Computed values

La8Bi3AsTe4 (R-3m) by r2SCAN+rVV10 => density of states at the Fermi energy 0.47 per eV per atom
Sr4N2Te (Cmcm) by r2SCAN+rVV10 => E_above_hull 82 meV atom⁻¹, atomisation energy per atom 3.90 eV per atom, ρ 4.72 g/cm³, formation enthalpy with spin-orbit coupling -1.060 eV per atom
tetragonal Ga3 Mg5 Sr2 (P4̄m2) by r2SCAN => cell volume per atom 25.4 Å^3/atom
trigonal Cu2 Mn2 Sb4 Sr3 (P3̄m1) by r2SCAN+rVV10 => bulk elastic modulus 52 GPa